compound  case  functional  remark  result
gas-phase reaction TeCl(NMe2) → TeCl + NMe2  -  a collision-limit estimate on ωB97M(2)//PBE0-D3(BJ)  not checked against measurements; spin-orbit coupling is treated only roughly  log10 of an upper bound on the high-pressure rate constant in s⁻¹ at 200 °C -4.0; log10 of an upper bound on the high-pressure rate constant in s⁻¹ at 300 °C -0.1; log10 of an upper bound on the high-pressure rate constant in s⁻¹ at 400 °C 2.6
TiN(100) (clean surface)  bis(tert-butylimido)bis(dimethylamido)molybdenum adsorbed on a full inhibitor layer of butanal (bound by butanal → C4H7O* + ½ H2; 5.6 per nm²), less one molecule per cell,, at a gas pressure of 10 Pa, in a 1.78 nm² simulation cell  transition-state theory on rev-vdW-DF2//r2SCAN+rVV10  not checked against measurements; with estimated vibrations  log10(equilibrium coverage) of the molecularly adsorbed species at 250 °C, as a fraction of sites and with reactions neglected -10.4
gaseous AlCl(SMe)  name: chloro(methanethiolato)aluminium  CCSD(T)//ωB97X-D3(BJ)  not checked against measurements  vertical ionization energy 8.16 eV; ionization energy (adiabatic) 7.25 eV; electron affinity at the fixed neutral geometry 1.60 eV; EA (adiabatic) 2.12 eV; VDE of the anion 2.54 eV
hexagonal close-packed Ru  W(Ru)  r2SCAN  the same calculation in PBEsol missed its lab check  minimum principal component of the elastic dipole tensor (positive = expansive) 4.5 eV; median of the three elastic dipole tensor eigenvalues (positive when the crystal tends to expand) 4.5 eV; largest eigenvalue of the defect force-dipole tensor (positive when the defect expands the lattice) 5.8 eV